DFT results

- Ag5Cr2F12 (space group C2/m): r2SCAN+U distance to the next valence band of its spin 0.11 eV
- Li<sub>4</sub>AlRuO<sub>6</sub> (space group #5): DFT-r2SCAN distance to the next valence band of its spin 0.11 eV
- K2NiF4-type Rb<sub>2</sub>NiF<sub>4</sub>: r2SCAN+U distance to the next valence band of its spin 0.00 eV
- Mn2(HPO3)F2 (space group Pnma): r2SCAN+U distance to the next valence band of its spin 0.00 eV
- BaFe(BO<sub>3</sub>)<sub>2</sub> (space group #2): r2SCAN+U distance to the next valence band of its spin 0.11 eV
- Bi<sub>2</sub>ZnFeO<sub>6</sub> (space group #146): r2SCAN+U distance to the next valence band of its spin 0.03 eV
- monoclinic sodium calcium uranium telluride (Na3Ca2UTe6) (space group No. 12): r2SCAN+rVV10 distance to the next valence band of its spin 0.00 eV
- CaV<sub>4</sub>O<sub>6</sub> (space group #11): r2SCAN+U distance to the next valence band of its spin 0.00 eV
- Fr<sub>2</sub>NaAmF<sub>6</sub> (space group #225): DFT-r2SCAN distance to the next valence band of its spin 0.00 eV
- MnFeSbO<sub>6</sub> (space group #102): r2SCAN+U distance to the next valence band of its spin 0.26 eV
- MnZr(BO<sub>3</sub>)<sub>2</sub> (space group #148): r2SCAN+U distance to the next valence band of its spin 0.04 eV
- CaGdCuTeSe2 (space group Cmcm): r2SCAN+rVV10 distance to the next valence band of its spin 0.13 eV
- Na3CeBr6 (space group R3): r2SCAN+U distance to the next valence band of its spin 1.43 eV, distance to the valence top of the other spin 1.42 eV
- Ti<sub>2</sub>At<sub>3</sub>Cl<sub>3</sub> (space group #189): r2SCAN+rVV10 distance to the next valence band of its spin 0.00 eV
- C2H8Co2O8P2 (space group P21/c): r2SCAN+rVV10 distance to the next valence band of its spin 0.00 eV
- tetragonal dysprosium iron protactinium oxide (DyFe2PaO8) (space group No. 119): r2SCAN+U distance to the next valence band of its spin 0.12 eV